Task: estimate the r2SCAN+U+rVV10 result for Br$_{4}$Cl$_{3}$TeV$_{3}$ in P1.
Answer: EFG V$_{zz}$ (Te) 18.3 ×10²¹ V/m² and electric field gradient asymmetry η at the tellurium nucleus 0.54

Q: What does r²SCAN give for AuCs$_{3}$Pb$_{4}$ in Pmmn?
A: The EFG V$_{zz}$ (Au) is -37.9 ×10²¹ V/m², the electric field gradient asymmetry η at the gold nucleus is 0.10, the absolute value of the nuclear quadrupole coupling constant of gold is 501 MHz and the highest nuclear quadrupole resonance frequency of gold is 251 MHz.

Q: What does r²SCAN give for Ce$_{3}$InPdPt$_{2}$Sn$_{2}$ in Amm2?
A: The EFG V$_{zz}$ (Pt) is 43.9 ×10²¹ V/m² and the electric field gradient asymmetry η at the platinum nucleus is 0.10.

Q: What does r2SCAN+rVV10 give for La$_{2}$N in R$\bar{3}$m?
A: The EFG V$_{zz}$ (La) is -5.90 ×10²¹ V/m², the electric field gradient asymmetry η at the lanthanum nucleus is 0.00, the absolute value of the nuclear quadrupole coupling constant of lanthanum is 29.4 MHz, the highest nuclear quadrupole resonance frequency of lanthanum is 6.29 MHz and the EFG V$_{zz}$ (N) is 0.03 ×10²¹ V/m².

Q: What does r2SCAN+rVV10 give for AuGaBr5 in C2/c?
A: The EFG V$_{zz}$ (Au) is -12.4 ×10²¹ V/m², the electric field gradient asymmetry η at the gold nucleus is 0.97, the absolute value of the nuclear quadrupole coupling constant of gold is 164 MHz and the highest nuclear quadrupole resonance frequency of gold is 94.2 MHz.

Q: What does r²SCAN give for Au$_{5}$MgSr$_{12}$ in Immm?
A: The EFG V$_{zz}$ (Mg) is -0.35 ×10²¹ V/m², the electric field gradient asymmetry η at the magnesium nucleus is 0.79, the absolute value of the nuclear quadrupole coupling constant of magnesium is 1.68 MHz and the highest nuclear quadrupole resonance frequency of magnesium is 0.460 MHz.

Task: estimate the r²SCAN result for CrIr in Cmmm.
Answer: EFG V$_{zz}$ (Ir) 8.02 ×10²¹ V/m² and electric field gradient asymmetry η at the iridium nucleus 0.59

Q: What does r²SCAN give for IrNiS$_{4}$V in Imma?
A: The EFG V$_{zz}$ (Ir) is -7.00 ×10²¹ V/m² and the electric field gradient asymmetry η at the iridium nucleus is 0.00.

Q: What does r2SCAN+rVV10 give for AuBaSeTe$_{2}$Y in Cmcm?
A: The EFG V$_{zz}$ (Au) is -5.19 ×10²¹ V/m², the electric field gradient asymmetry η at the gold nucleus is 0.48, the absolute value of the nuclear quadrupole coupling constant of gold is 68.6 MHz and the highest nuclear quadrupole resonance frequency of gold is 35.6 MHz.

Task: estimate the r2SCAN+rVV10 result for As$_{2}$AuBa$_{4}$Bi$_{2}$ in C2/m.
Answer: EFG V$_{zz}$ (Au) -63.9 ×10²¹ V/m² and electric field gradient asymmetry η at the gold nucleus 0.08

Q: What does r²SCAN give for Al$_{10}$LuOs$_{2}$ in Cmcm?
A: The EFG V$_{zz}$ (Os) is -4.97 ×10²¹ V/m² and the electric field gradient asymmetry η at the osmium nucleus is 0.70.

Task: estimate the r²SCAN result for La$_{8}$Pd$_{2}$Ru in C2/m.
Answer: EFG V$_{zz}$ (Ru) -2.31 ×10²¹ V/m², electric field gradient asymmetry η at the ruthenium nucleus 0.55, absolute value of the nuclear quadrupole coupling constant of ruthenium 25.7 MHz, highest nuclear quadrupole resonance frequency of ruthenium 7.31 MHz, EFG V$_{zz}$ (Pd) 8.82 ×10²¹ V/m² and electric field gradient asymmetry η at the palladium nucleus 0.24

Q: What does r²SCAN give for HgLi$_{6}$Sn in R$\bar{3}$m?
A: The EFG V$_{zz}$ (Hg) is 8.95 ×10²¹ V/m², the electric field gradient asymmetry η at the mercury nucleus is 0.00, the absolute value of the nuclear quadrupole coupling constant of mercury is 83.8 MHz and the highest nuclear quadrupole resonance frequency of mercury is 41.9 MHz.

Task: estimate the r²SCAN result for LiNd$_{2}$Si$_{2}$ in P4/mbm.
Answer: EFG V$_{zz}$ (Li) 0.09 ×10²¹ V/m², electric field gradient asymmetry η at the lithium nucleus 0.00, absolute value of the nuclear quadrupole coupling constant of lithium 0.091 MHz, highest nuclear quadrupole resonance frequency of lithium 0.046 MHz, EFG V$_{zz}$ (Si) 1.90 ×10²¹ V/m² and electric field gradient asymmetry η at the silicon nucleus 0.78

Q: What does r²SCAN give for NbPt$_{2}$RuTa$_{2}$ in Pmma?
A: The EFG V$_{zz}$ (Pt) is 11.3 ×10²¹ V/m² and the electric field gradient asymmetry η at the platinum nucleus is 0.54.

Q: What does r²SCAN give for La2CoAuC in P4/mmm?
A: The EFG V$_{zz}$ (Au) is -1.11 ×10²¹ V/m², the electric field gradient asymmetry η at the gold nucleus is 0.00, the absolute value of the nuclear quadrupole coupling constant of gold is 14.7 MHz and the highest nuclear quadrupole resonance frequency of gold is 7.33 MHz.